Simulation summary

Q: What does DFT (r2SCAN) give for yttrium selenide fluoride (P4/nmm)?
A: The hole mass (harmonic mean over directions) is 0.458 m_e.

Q: What does DFT (r2SCAN) give for KRbZnSnTe4 (I222) (remark: doubtful)?
A: The mean electronic relative permittivity is 6.653 and the long-wavelength refractive index (mean over directions) is 2.579.

Q: What does DFT (PBEsol) give for Ni2La2SiAs (P-6m2)?
A: The energy of formation is -0.90 eV per atom.

Task: estimate the WC+SOC result for PtRhIrTi (Pmmm) (+3% strain along [100], no Poisson relaxation).
Answer: density of states within about 0.2 eV of the Fermi level 0.582 states/eV per atom and mean Fermi velocity 4.576 10⁵ m/s

Task: estimate the DFT (PBEsol) result for Mg4CsSb3 (P4/mmm).
Answer: computed smallest direct gap 0.988 eV

Q: What does PET-MAD-S 1.6 (machine-learned potential) give for ordered Ta0.5Nb1.5Ni (Amm2) (-2.4% biaxial strain in (100), no Poisson relaxation) (remark: without LO-TO splitting)?
A: The top optical phonon is 279 cm⁻¹.

Task: estimate the DFT (PBEsol) result for TiWNbC3 (Amm2).
Answer: energy of formation -0.17 eV per atom

Task: estimate the DFT-LDA result for SnGe5 (Imm2) (+4.5% biaxial strain in the (010) plane, other dimensions held) (remark: without LO-TO splitting).
Answer: top optical phonon 256 cm⁻¹

Task: estimate the r²SCAN-L result for Zn5Sr (P6/mmm).
Answer: energy of formation -0.22 eV per atom

Task: estimate the PET-MAD-S 1.6 (machine-learned potential) result for InCuPt2 (Cmmm).
Answer: volume 15.5 Å³ per atom

Task: estimate the HISS+SOC result for Zn5Au (P-62m).
Answer: density of states within about 0.2 eV of the Fermi level 0.130 states/eV per atom

Task: estimate the rVV10 result for CaO4Br2 (Ccce).
Answer: lowest optical phonon at the zone centre (negative if imaginary) 70.06 cm⁻¹

Q: What does hybrid DFT (HSE06) give for Al2PdCuSc2 (C2/m)?
A: The density of states within about 0.2 eV of the Fermi level is 0.483 states/eV per atom.

Task: estimate the optB88-vdW result for PbMnSr2Te4 (P2/m) (cell parameters taken from Sr2CaPbTe4).
Answer: computed band gap 0.99 eV

Task: estimate the DFT (PBEsol) result for Al2Se5 (I4/m).
Answer: energy of formation -0.56 eV per atom

Q: What does DFT (r2SCAN) give for ordered Ba0.5Sr0.5F (R-3m) (cell parameters taken from BaCaF2)?
A: The mean distance to the nearest neighbour is 2.445 Å and the mean distance from the Sr site to its 2 nearest neighbours is 2.377 Å.